DFT results

| Compound | System | Method | Remark | ν̃_harm [1/cm] |
|---|---|---|---|---|
| α-cristobalite SiO2(101) with 4.9 single silanols per nm² | band of the antisymmetric O-C stretch of CH bonded to two O (one mode per cell) at the reacting site after the step O-HfCl3* + HCOOH → O-HfCl2(O2CH)* + HCl (earlier: HfCl4 binds at O-H and loses Cl as HCl), 1.6 nm² cell | rev-vdW-DF2 | such values missed their lab check in r2SCAN+rVV10; the product may have lower forms | 1541 |